Calculated properties

Σ11(113) CSL boundary in Cu missing the atom with the most free volume and with S in place of the atom with the least (base cell ×2) by r2SCAN (our DFT code, on a learned potential's structure, cutoff ev: 520, mesh ang: 28, transmission mesh ang: 130) -> grain boundary specific resistivity 0.885 fΩ m²
boron dopant replacing silicon at site 2 of atomic plane 3 (coordinated by 4 Si) at the interface between silicon and amorphous Ti0.50Si0.50, sample 16 by HSE06 + spin-orbit coupling -> segregation energy relative to the bulk -0.8 eV, ΔΦ_Bn 0.347 eV
O adsorbed on monolayer Pt on Ru(0001) after exposure to 1000 L of O2 at 250 K by r2SCAN (VASP) -> differential O adsorption energy at the final coverage -0.43 eV, integral adsorption energy per O atom -0.37 eV
Σ13(510) Mo grain boundary with S and O at interstitial sites 1 and 2, respectively by r2SCAN -> segregation energy normalized by the number of defects -2.83 eV, γ_GB -1.62 J/m², grain boundary expansion 0.748 Å, grain boundary specific resistivity 1.045 fΩ m²
the insertion of Al(NH2) into H3Si-SH by CCSD(T) at the basis limit -> binding energy E_b of the complex 10.00 kJ/mol, E(TS) − E(separated reactants) for insertion 60.36 kJ/mol, ΔE of reaction -154.47 kJ/mol
the insertion of SiH2 into H3C-SnH3 by ωB97M-V (Psi4, basis: jun-cc-pV(Q+d)Z) -> E(TS) − E(separated reactants) for insertion 17.46 kJ/mol
Σ17(410) GB of Cu containing a monovacancy at the spacious Cu site by LDA (CP2K, on a learned potential's structure, transmission mesh ang: 130) -> grain boundary specific resistivity 0.263 fΩ m²
(11-24) boundary between two Ru grains by r2SCAN (our DFT code, on a learned potential's structure, transmission mesh ang: 130) -> grain boundary specific resistivity 0.684 fΩ m²
substitutional Ga on Si site 4 (2 Co and 3 Si neighbors) in layer 2 of the a-Co0.50Si0.50/Si interface (sample 1) by HSE06 + spin-orbit coupling -> segregation energy relative to the bulk -1.07 eV, ΔΦ_Bn -0.03 eV
the insertion of AlF into H3Si-SiH2F by CCSD(T) (PySCF, basis: cc-pV(T+d)Z) -> ΔE of reaction -44.46 kJ/mol
As for Ge in plane 4 (site 3, with 1 Ge and 3 Si as neighbours) at a contact of amorphous Ti0.50(Si,Ge)0.50 on Si0.5Ge0.5, sample 6 by r2SCAN -> dopant-induced volume change ΔV 0.867 Å^3, energy left over after taking out the dopant atom 0.0015 eV, magnitude of the residual volume change ΔV_res after dopant removal 0.16 Å^3
Sb for Si in plane 2 (site 4, with 4 Si as neighbours) at a contact of amorphous Mo0.33Si0.67 on Si, sample 2 by r2SCAN (our DFT code, on VASP's structure, k points: 4) -> segregation energy relative to the bulk -0.86 eV, ΔΦ_Bn -0.255 eV
chemisorbed oxygen on Pd(111) by r2SCAN (VASP, free layers: 2, k points: 12, layers: 4) -> oxygen adsorption energy (θ = 1/4 ML) -1.59 eV, vertical vibrational frequency of oxygen at a coverage of 1/4 monolayer 471 cm-1
Si⁰→Si³⁺→O jump of hydrogen in Si(001)/SiO2 interface model B (entry 54: Si-Si distance 2.34 Å, Si-O-Si angle 153°) by HSE06 (CP2K, on relaxed structures) -> E_form vs. the atom in crystalline Si -0.02 eV
Ge hopping along Si³⁺-O-C(for Si⁴⁺) at a Si(110)/SiO2 interface, model D (across 10: Si-O-Si 129°) by HSE06 (remark: the structure didn't stay intact) -> E_form vs. the atom in crystalline Si 1.70 eV
O adsorbed on monolayer Pd on Au(111) after exposure to 1 L of O2 at 700 K by kinetic Monte Carlo on BEEF-vdW (VASP) -> O adatom coverage 0.00 ML